Simulation summary

PbO₂ (#87), -4.5% uniaxial strain parallel to [110]; PBEsol; strain energy: 3.415 meV/atom; tension-positive uniaxial stress: -1.377 GPa
Ca₂AuBi (#225), under biaxial strain of -2.25% in the (001) plane, other dimensions fixed; SOGGA; strain energy: 10.69 meV/atom; ⟨σ∥⟩ (tension positive): -2.972 GPa
trigonal Se, (10-10) biaxial strain, ε = -0.75%; rVV10; strain energy: 0.519 meV/atom; ⟨σ∥⟩ (tension positive): -0.414 GPa
Mo₂STe₃ (#164), (0001) biaxial strain, ε = -1%; LDA; strain energy: 2.805 meV/atom; ⟨σ∥⟩ (tension positive): -2.018 GPa